Task: estimate the TASK result for an O vacancy near the (1-100)-oriented 4H-SiC/SiO<sub>2</sub> interface (5.5 Å into the amorphous SiO2 from interface 1, at a site bonded to 2 Si) (remark: one site in one model; the same calculation in HSE06 missed its lab check).
Answer: effective correlation energy U (charge +1) -0.22 eV